Relaxed structures from a DFT study of AlClI3 adsorbed on Al-terminated D023-ZrAl3(110)

They can include metastable forms and reference structures, such as a clean host or a free molecule. Learned potentials proposed many of the starting structures, and made any amorphous part.

A slab (Al67ClI3Zr18), relaxed in rev-vdW-DF2 with the first 48 atoms held:
89
Lattice="12.1265 0 0 -0.2084 12.1247 0 0 0 27.5" pbc="T T F"
Al 6.063 0 6
Al 0.993 1.01 6
Al 8.05 2.021 6
Al 2.979 3.031 6
Al 10.036 4.042 6
Al 4.966 5.052 6
Al -0.104 6.062 6
Al 6.952 7.073 6
Al 1.882 8.083 6
Al 8.938 9.094 6
Al 3.869 10.104 6
Al 10.925 11.114 6
Al 3.529 0.505 7.417
Zr 10.662 1.439 7.417
Zr 5.437 2.602 7.417
Al 0.444 3.537 7.417
Al 7.502 4.546 7.417
Zr 2.508 5.481 7.417
Zr 9.41 6.644 7.417
Al 4.416 7.579 7.417
Al 11.474 8.588 7.417
Zr 6.481 9.523 7.417
Zr 1.256 10.685 7.417
Al 8.389 11.62 7.417
Al 6.063 0 8.834
Al 0.993 1.01 8.834
Al 8.05 2.021 8.834
Al 2.979 3.031 8.834
Al 10.036 4.042 8.834
Al 4.966 5.052 8.834
Al -0.104 6.062 8.834
Al 6.952 7.073 8.834
Al 1.882 8.083 8.834
Al 8.938 9.094 8.834
Al 3.869 10.104 8.834
Al 10.925 11.114 8.834
Zr 3.451 0.581 10.25
Al 10.584 1.516 10.25
Al 5.515 2.525 10.25
Zr 0.522 3.46 10.25
Zr 7.423 4.623 10.25
Al 2.43 5.558 10.25
Al 9.488 6.567 10.25
Zr 4.495 7.502 10.25
Zr 11.396 8.665 10.25
Al 6.403 9.599 10.25
Al 1.334 10.608 10.25
Zr 8.467 11.543 10.25
Al 8.045 2.01 11.561
Al 10.025 4.041 11.593
Al 12.018 6.061 11.589
Al 1.888 8.08 11.575
Al 3.876 10.12 11.594
Al 5.858 12.122 11.629
Al 1.009 1.021 11.712
Al 2.984 3.008 11.717
Al 4.984 5.047 11.719
Al 6.936 7.088 11.703
Al 8.928 9.114 11.706
Al 10.912 11.102 11.712
Zr 10.659 1.456 13.037
Zr 1.264 10.663 13.02
Zr 5.447 2.603 13.114
Zr 2.5 5.465 13.055
Zr 9.404 6.66 13.052
Zr 6.476 9.522 13.143
Al 0.441 3.502 13.346
Al 7.478 4.557 13.302
Al 11.474 8.62 13.33
Al 3.487 0.53 13.367
Al 4.422 7.586 13.362
Al 8.458 11.572 13.369
Al 8.098 2.037 14.217
Al 1.848 8.06 14.237
Al 10.043 4.056 14.264
Al 12.015 6.057 14.259
Al 6.104 0.043 14.353
Al 3.799 10.104 14.368
Al 1.005 1.004 14.521
Al 4.904 5.193 14.543
Al 6.977 6.908 14.496
Al 9.109 9.09 14.529
Al 10.952 11.109 14.518
Al 2.828 3.049 14.556
I 5.059 3.032 16.332
I 7.072 9.111 16.478
Al 5.747 11.683 16.852
I 3.39 10.425 17.184
Cl 6.731 0.189 18.739

A slab (Al67ClI3Zr18), relaxed in rev-vdW-DF2 with the first 48 atoms held:
89
Lattice="12.1265 0 0 -0.2084 12.1247 0 0 0 27.5" pbc="T T F"
Al 6.063 0 6
Al 0.993 1.01 6
Al 8.05 2.021 6
Al 2.979 3.031 6
Al 10.036 4.042 6
Al 4.966 5.052 6
Al -0.104 6.062 6
Al 6.952 7.073 6
Al 1.882 8.083 6
Al 8.938 9.094 6
Al 3.869 10.104 6
Al 10.925 11.114 6
Al 3.529 0.505 7.417
Zr 10.662 1.439 7.417
Zr 5.437 2.602 7.417
Al 0.444 3.537 7.417
Al 7.502 4.546 7.417
Zr 2.508 5.481 7.417
Zr 9.41 6.644 7.417
Al 4.416 7.579 7.417
Al 11.474 8.588 7.417
Zr 6.481 9.523 7.417
Zr 1.256 10.685 7.417
Al 8.389 11.62 7.417
Al 6.063 0 8.834
Al 0.993 1.01 8.834
Al 8.05 2.021 8.834
Al 2.979 3.031 8.834
Al 10.036 4.042 8.834
Al 4.966 5.052 8.834
Al -0.104 6.062 8.834
Al 6.952 7.073 8.834
Al 1.882 8.083 8.834
Al 8.938 9.094 8.834
Al 3.869 10.104 8.834
Al 10.925 11.114 8.834
Zr 3.451 0.581 10.25
Al 10.584 1.516 10.25
Al 5.515 2.525 10.25
Zr 0.522 3.46 10.25
Zr 7.423 4.623 10.25
Al 2.43 5.558 10.25
Al 9.488 6.567 10.25
Zr 4.495 7.502 10.25
Zr 11.396 8.665 10.25
Al 6.403 9.599 10.25
Al 1.334 10.608 10.25
Zr 8.467 11.543 10.25
Al 6.064 0 11.597
Al 8.05 2.023 11.568
Al 10.038 4.045 11.588
Al -0.1 6.063 11.588
Al 1.881 8.077 11.586
Al 3.87 10.101 11.581
Al 0.989 1.008 11.683
Al 2.97 3.024 11.695
Al 4.978 5.066 11.707
Al 6.949 7.073 11.7
Al 8.952 9.114 11.725
Al 10.904 11.096 11.724
Zr 10.643 1.451 13.043
Zr 5.443 2.599 13.016
Zr 9.43 6.64 13.042
Zr 1.263 10.663 13.038
Zr 2.515 5.481 13.063
Zr 6.467 9.542 13.051
Al 3.462 0.576 13.406
Al 0.53 3.457 13.432
Al 7.431 4.619 13.384
Al 11.414 8.647 13.423
Al 8.426 11.578 13.436
Al 4.499 7.494 13.474
Al 8.038 2.05 14.211
Al 10.04 4.048 14.238
Al -0.093 6.052 14.24
Al 1.89 8.075 14.239
Al 3.864 10.1 14.225
Al 6.04 0.034 14.319
Al 0.964 0.966 14.459
Al 6.983 7.091 14.49
Al 8.95 9.116 14.544
Al 10.904 11.101 14.543
Al 3.007 3.029 14.56
Al 5.002 5.008 14.595
I 6.076 0.273 17.327
I 2.455 2.509 17.349
I 5.954 4.639 17.379
Al 4.917 2.412 18.22
Cl 4.925 2.356 20.329

A slab (Al67ClI3Zr18), relaxed in rev-vdW-DF2 with the first 48 atoms held:
89
Lattice="12.1265 0 0 -0.2084 12.1247 0 0 0 27.5" pbc="T T F"
Al 6.063 0 6
Al 0.993 1.01 6
Al 8.05 2.021 6
Al 2.979 3.031 6
Al 10.036 4.042 6
Al 4.966 5.052 6
Al -0.104 6.062 6
Al 6.952 7.073 6
Al 1.882 8.083 6
Al 8.938 9.094 6
Al 3.869 10.104 6
Al 10.925 11.114 6
Al 3.529 0.505 7.417
Zr 10.662 1.439 7.417
Zr 5.437 2.602 7.417
Al 0.444 3.537 7.417
Al 7.502 4.546 7.417
Zr 2.508 5.481 7.417
Zr 9.41 6.644 7.417
Al 4.416 7.579 7.417
Al 11.474 8.588 7.417
Zr 6.481 9.523 7.417
Zr 1.256 10.685 7.417
Al 8.389 11.62 7.417
Al 6.063 0 8.834
Al 0.993 1.01 8.834
Al 8.05 2.021 8.834
Al 2.979 3.031 8.834
Al 10.036 4.042 8.834
Al 4.966 5.052 8.834
Al -0.104 6.062 8.834
Al 6.952 7.073 8.834
Al 1.882 8.083 8.834
Al 8.938 9.094 8.834
Al 3.869 10.104 8.834
Al 10.925 11.114 8.834
Zr 3.451 0.581 10.25
Al 10.584 1.516 10.25
Al 5.515 2.525 10.25
Zr 0.522 3.46 10.25
Zr 7.423 4.623 10.25
Al 2.43 5.558 10.25
Al 9.488 6.567 10.25
Zr 4.495 7.502 10.25
Zr 11.396 8.665 10.25
Al 6.403 9.599 10.25
Al 1.334 10.608 10.25
Zr 8.467 11.543 10.25
Al 8.05 2.024 11.598
Al 10.034 4.043 11.577
Al -0.102 6.063 11.586
Al 1.881 8.078 11.585
Al 3.867 10.098 11.561
Al 5.849 12.123 11.593
Al 0.995 1.015 11.705
Al 2.969 3.018 11.707
Al 4.976 5.063 11.706
Al 6.94 7.062 11.716
Al 8.949 9.111 11.722
Al 10.904 11.102 11.723
Zr 5.444 2.595 13.02
Zr 9.423 6.642 13.042
Zr 6.467 9.531 13.039
Zr 1.258 10.667 13.041
Zr 10.647 1.456 13.055
Zr 2.512 5.475 13.056
Al 3.471 0.565 13.418
Al 7.448 4.602 13.374
Al 4.485 7.504 13.417
Al 11.405 8.653 13.431
Al 8.423 11.585 13.449
Al 0.544 3.453 13.488
Al 10.049 4.056 14.219
Al -0.098 6.059 14.236
Al 1.879 8.068 14.235
Al 3.854 10.08 14.197
Al 6.047 0.007 14.322
Al 8.023 2.064 14.317
Al 0.983 0.979 14.505
Al 5.003 5.05 14.509
Al 6.95 7.065 14.528
Al 8.934 9.113 14.543
Al 10.902 11.108 14.546
Al 3.044 3.014 14.618
I 7.599 3.117 17.248
I 5.568 11.585 17.177
I 3.251 2.835 17.503
Al 5.578 1.84 18.2
Cl 5.589 1.783 20.309

A slab (Al67ClI3Zr18), relaxed in rev-vdW-DF2 with the first 48 atoms held:
89
Lattice="12.1265 0 0 -0.2084 12.1247 0 0 0 27.5" pbc="T T F"
Al 6.063 0 6
Al 0.993 1.01 6
Al 8.05 2.021 6
Al 2.979 3.031 6
Al 10.036 4.042 6
Al 4.966 5.052 6
Al -0.104 6.062 6
Al 6.952 7.073 6
Al 1.882 8.083 6
Al 8.938 9.094 6
Al 3.869 10.104 6
Al 10.925 11.114 6
Al 3.529 0.505 7.417
Zr 10.662 1.439 7.417
Zr 5.437 2.602 7.417
Al 0.444 3.537 7.417
Al 7.502 4.546 7.417
Zr 2.508 5.481 7.417
Zr 9.41 6.644 7.417
Al 4.416 7.579 7.417
Al 11.474 8.588 7.417
Zr 6.481 9.523 7.417
Zr 1.256 10.685 7.417
Al 8.389 11.62 7.417
Al 6.063 0 8.834
Al 0.993 1.01 8.834
Al 8.05 2.021 8.834
Al 2.979 3.031 8.834
Al 10.036 4.042 8.834
Al 4.966 5.052 8.834
Al -0.104 6.062 8.834
Al 6.952 7.073 8.834
Al 1.882 8.083 8.834
Al 8.938 9.094 8.834
Al 3.869 10.104 8.834
Al 10.925 11.114 8.834
Zr 3.451 0.581 10.25
Al 10.584 1.516 10.25
Al 5.515 2.525 10.25
Zr 0.522 3.46 10.25
Zr 7.423 4.623 10.25
Al 2.43 5.558 10.25
Al 9.488 6.567 10.25
Zr 4.495 7.502 10.25
Zr 11.396 8.665 10.25
Al 6.403 9.599 10.25
Al 1.334 10.608 10.25
Zr 8.467 11.543 10.25
Al 6.061 0 11.569
Al 8.049 2.021 11.598
Al 10.04 4.04 11.58
Al -0.098 6.063 11.586
Al 1.881 8.078 11.587
Al 3.866 10.102 11.587
Al 0.992 1.013 11.698
Al 2.966 3.02 11.705
Al 4.974 5.064 11.699
Al 6.954 7.075 11.689
Al 8.956 9.114 11.723
Al 10.904 11.101 11.724
Zr 5.438 2.598 13.014
Zr 9.433 6.638 13.038
Zr 6.47 9.542 13.042
Zr 1.26 10.664 13.04
Zr 10.64 1.454 13.051
Zr 2.513 5.474 13.066
Al 3.453 0.575 13.383
Al 7.43 4.612 13.411
Al 11.414 8.648 13.423
Al 8.432 11.585 13.44
Al 0.531 3.455 13.472
Al 4.501 7.491 13.455
Al 6.034 0.013 14.212
Al 10.04 4.047 14.223
Al -0.093 6.055 14.239
Al 1.893 8.072 14.239
Al 3.864 10.1 14.236
Al 8.01 2.047 14.32
Al 0.973 0.977 14.485
Al 6.995 7.102 14.462
Al 8.952 9.115 14.541
Al 10.903 11.103 14.543
Al 3.021 2.997 14.59
Al 4.981 5.02 14.578
Cl 5.378 5.313 17.041
I 7.702 2.161 17.33
I 3.345 2.143 17.377
Al 5.532 3.357 18.092
I 5.595 3.72 20.554

A slab (Al67ClI3Zr18), relaxed in rev-vdW-DF2 with the first 48 atoms held:
89
Lattice="12.1265 0 0 -0.2084 12.1247 0 0 0 27.5" pbc="T T F"
Al 6.063 0 6
Al 0.993 1.01 6
Al 8.05 2.021 6
Al 2.979 3.031 6
Al 10.036 4.042 6
Al 4.966 5.052 6
Al -0.104 6.062 6
Al 6.952 7.073 6
Al 1.882 8.083 6
Al 8.938 9.094 6
Al 3.869 10.104 6
Al 10.925 11.114 6
Al 3.529 0.505 7.417
Zr 10.662 1.439 7.417
Zr 5.437 2.602 7.417
Al 0.444 3.537 7.417
Al 7.502 4.546 7.417
Zr 2.508 5.481 7.417
Zr 9.41 6.644 7.417
Al 4.416 7.579 7.417
Al 11.474 8.588 7.417
Zr 6.481 9.523 7.417
Zr 1.256 10.685 7.417
Al 8.389 11.62 7.417
Al 6.063 0 8.834
Al 0.993 1.01 8.834
Al 8.05 2.021 8.834
Al 2.979 3.031 8.834
Al 10.036 4.042 8.834
Al 4.966 5.052 8.834
Al -0.104 6.062 8.834
Al 6.952 7.073 8.834
Al 1.882 8.083 8.834
Al 8.938 9.094 8.834
Al 3.869 10.104 8.834
Al 10.925 11.114 8.834
Zr 3.451 0.581 10.25
Al 10.584 1.516 10.25
Al 5.515 2.525 10.25
Zr 0.522 3.46 10.25
Zr 7.423 4.623 10.25
Al 2.43 5.558 10.25
Al 9.488 6.567 10.25
Zr 4.495 7.502 10.25
Zr 11.396 8.665 10.25
Al 6.403 9.599 10.25
Al 1.334 10.608 10.25
Zr 8.467 11.543 10.25
Al 8.044 2.02 11.57
Al 10.037 4.037 11.602
Al 12.02 6.077 11.649
Al 1.899 8.089 11.577
Al 3.871 10.084 11.599
Al 5.851 12.117 11.586
Al 1.002 1.027 11.716
Al 2.963 3.019 11.713
Al 4.975 5.064 11.713
Al 6.939 7.061 11.707
Al 8.952 9.099 11.699
Al 10.93 11.112 11.689
Zr 10.636 1.447 13.04
Zr 5.432 2.592 13.044
Zr 2.507 5.478 13.036
Zr 9.395 6.63 13.005
Zr 1.273 10.685 13.02
Zr 6.499 9.52 13.053
Al 4.45 7.554 13.339
Al 11.415 8.632 13.344
Al 3.462 0.566 13.446
Al 0.441 3.523 13.424
Al 7.439 4.595 13.403
Al 8.492 11.504 13.496
Al 6.091 0.003 14.234
Al 8.031 1.991 14.211
Al 1.867 8.036 14.298
Al 3.941 10.141 14.32
Al 9.981 4.027 14.381
Al -0.097 6.093 14.383
Al 0.989 1.035 14.526
Al 2.933 3.036 14.528
Al 4.961 5.09 14.524
Al 6.92 7.05 14.51
Al 10.972 11.122 14.473
Al 8.983 9.01 14.622
I 2.733 9.234 16.652
Al 11.357 6.402 16.846
I 9.693 4.262 17.159
I 9.789 8.629 17.27
Cl 0.493 6.415 18.571
